Simulation summary

r2SCAN meta-GGA predicts that CuC2N8·H2O (C2/c, no. 15) has an elastic constant C11 of 200 GPa, an elastic constant C12 of 72.5 GPa, an elastic constant C13 of 61.9 GPa, an elastic constant C22 of 64.5 GPa, an elastic constant C23 of 40.7 GPa and an elastic constant C33 of 46.0 GPa. r2SCAN meta-GGA predicts that Ir2Cd3H12 (P1, no. 1) has an elastic constant C44 of 7.4 GPa, an elastic constant C55 of 11.7 GPa, an elastic constant C66 of 15.4 GPa, an elastic constant C14 of 9.1 GPa, an elastic constant C15 of 5.3 GPa and an elastic constant C16 of 0.0 GPa. r2SCAN+rVV10 predicts that Ag2Au3S3 (C2) has an elastic constant C46 of 2.6 GPa. r2SCAN meta-GGA gives SrBeF4 (P21/c) an elastic constant C46 of 7.9 GPa. r2SCAN+rVV10 predicts that kaolinite Al2Si2O5(OH)4 has an elastic constant C44 of 8.0 GPa, an elastic constant C55 of 7.8 GPa, an elastic constant C66 of 66.9 GPa, an elastic constant C14 of 4.4 GPa, an elastic constant C15 of -1.6 GPa and an elastic constant C16 of 6.8 GPa. r2SCAN meta-GGA gives Ti3NbMn (C2/m, no. 12) an elastic constant C46 of -6.6 GPa. r2SCAN+rVV10 predicts that La4SnAsTe2 (P2/m, no. 10) has an elastic constant C44 of 49.4 GPa, an elastic constant C55 of 49.0 GPa, an elastic constant C66 of 36.0 GPa, an elastic constant C15 of -21.0 GPa, an elastic constant C25 of 20.6 GPa and an elastic constant C35 of 0.1 GPa. r2SCAN+rVV10 gives Tl2ZnI4 (P2_1, no. 4) an elastic constant C44 of 7.2 GPa, an elastic constant C55 of 9.4 GPa, an elastic constant C66 of 4.8 GPa, an elastic constant C15 of -5.2 GPa, an elastic constant C25 of 0.2 GPa and an elastic constant C35 of 6.3 GPa.